DFT results

reaction Ir(MeCp)(cod)* → Ir(cyclo[C(CH2)CHCHCHCH])(cod)* + H* on Ir(211), cod: 1,5-cyclooctadiene
functional: RPBE//rev-vdW-DF2
remark: this method puts whole depositions too far uphill
reaction energy E<sub>rxn</sub>, non-interacting separate adsorbates: -0.77 eV

near-interfacial O vacancy with incorporated hydrogen and fluorine in the all-amorphous SiO<sub>2</sub>/InGaZnO<sub>4</sub> heterostructure (model no. 2), 0.4 Å from interface 1 on the amorphous SiO<sub>2</sub> side
functional: HSE06
remark: one site in one model; includes a wider rearrangement of the stack; not checked against measurements
binding energy (positive if bound) relative to a free H atom and a free F atom (charge 0 before and after): 7.07 eV